At the r2SCAN+rVV10 level, tetragonal BiLaOS2 shows a lowest antisite pair formation energy of 1.27 eV.
At the HSE06 level, FK2O5SeV (space group P2_1/c, monoclinic) shows a calculated E_gap of 4.68 eV.
According to r2SCAN, GaRu2Sc4Zn(100) (space group P4/mmm, tetragonal) has a specific surface energy of 1.56 J/m2.
According to G0W0 with spin-orbit coupling, Cd8Sb2Te5 (space group C2/c, monoclinic) has a calculated E_gap of 0.79 eV.
At the r2SCAN+rVV10 level, F4Ge9Se16 (space group I-4, tetragonal) shows a modulus of rigidity of 9 GPa and an E of 24 GPa.
At the r2SCAN level, Lu2O7Sc3(101) (space group Cm, monoclinic) shows a specific surface energy of 1.20 J/m2.
According to r2SCAN, Cu3Lu2O7 (space group Pnnm, orthorhombic) has a density of 7.78 g/cc, a formation energy ΔE_cp relative to the most competing phases of 88 meV per atom, a cohesive energy of 5.32 eV per atom and a density of states at the Fermi level of 0.18 per eV per atom.
At the HSE06 level, Hf3O5(TeO3) (space group P-3) shows a calculated E_gap of 5.80 eV.